First-principles data

Ba2ZnSb2 in No. 72 / HSE06 / theoretical E_g (direct) 1.02 eV
ZnBe2Mn2S5 in P3m1 / r2SCAN+rVV10 / theoretical E_g (direct) 2.11 eV
CaWMoO7 in No. 28 / HSE06 / theoretical E_g (direct) 5.17 eV
LuTeF7 in No. 67 / r2SCAN+D4 / theoretical E_g (direct) 5.55 eV